Computed values

When AlGeTaO6 (P42nm) (+3% uniaxial strain along [001], other dimensions held) is calculated with PBEsol, the calculated band gap is 1.77 eV. When Ta3Si (I-4) is calculated with HSE06, the V/N is 16.8 Å^3/atom.